DFT results

When the reaction RhCl(CO)2* + Al* → Rh(CO)2* + AlCl* on Al/Rh-terminated RhAl(110) precovered with 15.8 Al per nm² (A = 1.01 nm²) is calculated with harmonic transition-state theory on rev-vdW-DF2 (remark: this method missed its lab check on clean surfaces' barriers; the surface itself rearranges; a bond is so stretched that an adsorbate may be little more than its pieces; an adsorbed state may be short-lived; it may split as it lands; no saddle, as the path falls straight to the products; may be too fast, as any rise to the separated fragments isn't counted), the log10 of the forward rate constant in s⁻¹ (200 °C, per site at unit coverages) is 13.0, the log10 of the forward rate constant in s⁻¹ (300 °C, per site at unit coverages) is 13.1 and the log10 of the forward rate constant in s⁻¹ (400 °C, per site at unit coverages) is 13.1. When the formation of Ta(CH₃O)₄(NH)* and CH₃OH* from Ta(CH₃O)₅(NH)* and H* on the nitrogen-terminated (101̄1) facet of ε-TaN is calculated with harmonic transition-state theory on optB88-vdW//rev-vdW-DF2 (remark: the same calculation in rev-vdW-DF2 missed its lab check on barriers; a much lower path may exist; further bonds break past the saddle), the log10 of the forward rate constant in s⁻¹ (200 °C, per site at unit coverages) is -10.8, the log10 of the forward rate constant in s⁻¹ (300 °C, per site at unit coverages) is -6.6, the log10 of the forward rate constant in s⁻¹ (400 °C, per site at unit coverages) is -3.6 and the log10 of the backward rate constant in s⁻¹ (300 °C, per site at unit coverages) is -2.0.